Simulation summary

K2PdSi5S12 [No. 125] | DFT-r2SCAN | average volume per atom: 27.2 Å³ per atom
Zr5CSb3 [No. 62] | DFT-r2SCAN | average volume per atom: 28.0 Å³ per atom
Ac2TeS2 [P63/mmc] | r²SCAN+rVV10 | average volume per atom: 33.5 Å³ per atom
Hg2Cd2TeSe3 [No. 5] | r²SCAN+rVV10 | average volume per atom: 30.1 Å³ per atom
AcNiF6 [No. 2] | r²SCAN+U | average volume per atom: 12.3 Å³ per atom
Y11Ga20CrO48 [No. 5] | r²SCANh | average volume per atom: 11.4 Å³ per atom
Sr3Sn2Se5 [No. 1] | r²SCAN+rVV10 | average volume per atom: 29.7 Å³ per atom
IrPd2Pb6 [No. 140] | DFT-r2SCAN | average volume per atom: 23.2 Å³ per atom
CdNiGe2O6 [No. 15] | DFT-r2SCAN | average volume per atom: 11.7 Å³ per atom
Y2Sn3S6 [No. 12] | HSE06+D3 | average volume per atom: 24.5 Å³ per atom
Er2MnN3 [No. 71] | DFT-r2SCAN | average volume per atom: 12.4 Å³ per atom
N2H8ThW6S20Br14 [No. 2] | HSE06+D3 | average volume per atom: 22.1 Å³ per atom